{"compound": "Al2Co", "space_group": "P-3m1", "method": "EAM (force field)", "remark": "doubtful: it relaxed to a cell whose proportions differ from the given one's by over 8%", "lowest optical phonon at the zone centre (negative if imaginary) [cm⁻¹]": 98.86}
{"compound": "zinc-blende BP", "space_group": "F-43m", "system": "-4.5% uniaxial strain along [111]", "method": "DFT-PBEsol", "lowest optical phonon at the zone centre (negative if imaginary) [cm⁻¹]": 821.5, "mean electronic relative permittivity": 9.410, "experiment": "unstrained BP (zinc-blende, F-43m): electronic permittivity 8.2"}
{"compound": "Zn2SeS", "space_group": "P3m1", "system": "+2% uniaxial strain along [11-20]", "method": "r2SCAN+D3(BJ)-ATM", "lowest optical phonon at the zone centre (negative if imaginary) [cm⁻¹]": 46.09, "mean electronic relative permittivity": 5.842, "long-wavelength refractive index (mean over directions)": 2.417}
{"compound": "ordered AlP0.75As0.25", "space_group": "Pmm2", "method": "DFT (r2SCAN)", "lowest optical phonon at the zone centre (negative if imaginary) [cm⁻¹]": 107.4}
{"compound": "CsCl-type LiAg", "space_group": "Pm-3m", "system": "+2% uniaxial strain along [110], other dimensions held", "method": "DFT-PBEsol", "lowest optical phonon at the zone centre (negative if imaginary) [cm⁻¹]": 319.8}
{"compound": "CaBPF10", "space_group": "P-62m", "method": "PET-MAD-S 1.6 (machine-learned potential)", "lowest optical phonon at the zone centre (negative if imaginary) [cm⁻¹]": -53.60}
{"compound": "RuNiAl2", "space_group": "P4/mmm", "method": "DFT-PBE", "lowest optical phonon at the zone centre (negative if imaginary) [cm⁻¹]": 158.7}
{"compound": "CaCdPF", "space_group": "P4/nmm", "method": "DFT-PBE", "lowest optical phonon at the zone centre (negative if imaginary) [cm⁻¹]": 50.25}